Computed values

We ran PBEsol on r2SCAN geometries on a Ni(Hf) center in cubic HfN in Fm-3m (remark: not checked against measurements) and found that its solution energy (against bulk Ni and bulk Hf) is 3.37 eV.
We ran LAK on r2SCAN geometries on an In atom (bonded to 5 O; 3.58 Å from the defect) at interstitial H (charge +1; as a hydroxyl; nearest metals Ga at 2.4 Å, Ga at 2.7 Å, Zn at 2.7 Å, Ga at 2.8 Å and Ga at 3.2 Å) in glassy InGaZnO₄ (remark: such values missed their lab check, which had only other elements; a learned potential made the glass; includes a lasting rearrangement of the glass) and found that its quadrupole coupling C_Q of ¹¹⁵In is -211 MHz.
We ran r2SCAN-D4//ωB97X-D3(BJ) on gaseous SiH (name: silylidyne radical) (remark: this method's mean absolute error is over its lab check's limit) and found that its adiabatic electron affinity is 1.46 eV.
We ran harmonic transition-state theory on optB88-vdW//rev-vdW-DF2 on the reaction of adsorbed Al(CH₃) with adsorbed H to form adsorbed Al and adsorbed CH₄ on Ru(10-15) (remark: the same calculation in rev-vdW-DF2 missed its lab check on barriers) and found that its log10 of the forward rate constant in s⁻¹ (200 °C, per site at unit coverages) is -2.2, its log10 of the forward rate constant in s⁻¹ (300 °C, per site at unit coverages) is 0.4, its log10 of the forward rate constant in s⁻¹ (400 °C, per site at unit coverages) is 2.2 and its log10 of the backward rate constant in s⁻¹ (300 °C, per site at unit coverages) is 2.4.
We ran optB88-vdW//rev-vdW-DF2 on the surface reaction CH₃CH(CH₃)NC(ads) + O(ads) → CH₃CH(CH₂)NC(ads) + OH(ads) on Ni(111) (remark: not checked against measurements) and found that its reaction energy (each species adsorbed separately) is 0.63 eV.
When a Ga atom (neighbours O at 1.83, 1.84, 1.87 and 1.91 Å; nearest metal Ga at 3.07 Å; 4.69 Å from the defect) at an O vacancy (charge +1; the missing O was bonded to 3 Ga; nearest metals Ga at 1.7 Å, Ga at 1.9 Å, Ga at 2.3 Å, In at 3.5 Å and Ga at 3.7 Å) in amorphous In-Ga oxide (In:Ga = 1:5) is calculated with r2SCAN (remark: not checked against measurements; a learned potential made the glass; this method's Ga and In couplings were 30 to 70% too small in two measured radicals; the isotropic part lacks core polarization; this form is never the stable one in HSE06), the isotropic ⁶⁹Ga hyperfine coupling is 32.9 MHz, the principal ⁶⁹Ga hyperfine value (smallest in size) is 31.2 MHz, the principal ⁶⁹Ga hyperfine value (middle in size) is 31.6 MHz and the principal ⁶⁹Ga hyperfine value (largest in size) is 35.7 MHz.
When trisilylamine adsorbed on bare rutile SnO2(110) (molecularly adsorbed at 0.78 per nm²) is calculated with r2SCAN+rVV10 (remark: at best metastable, as a reacted form is lower in r2SCAN+rVV10), the net Bader charge on the adsorbate is 0.35 e and the vacuum level shift on adsorption is -0.57 eV.
We ran RPBE on cluster of 4 Bi atoms on Ti(0001) (lowest-energy structure found, unreacted with the surface) (remark: the same calculation in r2SCAN+rVV10 missed its lab check; the slab's magnetism may be an artefact) and found that its binding energy per atom against isolated adatoms (positive if bound) is 0.00 eV, its energy to detach one atom as an isolated adatom is -0.10 eV, its binding energy per atom against free atoms (positive if bound) is 3.60 eV and its energy to split into adsorbed clusters of 2 and 2 atoms is -0.08 eV.
When gaseous TiF3 (name: titanium trifluoride) is calculated with B2GP-PLYP-D3(BJ)//ωB97X-D3(BJ) (remark: not checked against measurements), the adiabatic ionization energy is 9.36 eV, the vertical electron affinity is 0.86 eV, the adiabatic electron affinity is 0.92 eV and the anion vertical detachment energy is 1.12 eV.
We ran r2SCAN+rVV10 on the etch step (*O)3Si(NH2) + HCl(g) → (*O)2SiCl(NH2) + *OH (HCl breaking the Si-O back bond) on (101) surface of α-cristobalite SiO₂ with a single-silanol density of 4.9 nm⁻² (A_cell = 1.63 nm²) (remark: this method missed its lab check on barriers) and found that its activation barrier (from the adsorbed state) is 1.47 eV, its transition-state energy (relative to the separated reactants) is 1.08 eV, its reverse barrier is 0.08 eV and its overall barrier (largest rise from any state to a later one) is 1.47 eV.
When the gas-phase dissociative ionization e⁻ + SH(OEt) → S(OEt)⁺ + H + 2 e⁻ is calculated with r2SCAN-D4//ωB97X-D3(BJ) (remark: not checked against measurements), the thermochemical threshold energy at 0 K is 11.64 eV.
When an O atom (bonded to 4 In at 2.16 to 2.32 Å) (the lower in coupling of 2 such) in amorphous ternary oxide containing indium and zinc in a mole ratio of 5 to 1 (defect-free, melt-quenched sample 2) is calculated with r2SCAN (remark: such values missed their lab check; a learned potential made the glass), the quadrupole coupling C_Q of ¹⁷O is -3.01 MHz and the field-gradient asymmetry η is 0.37.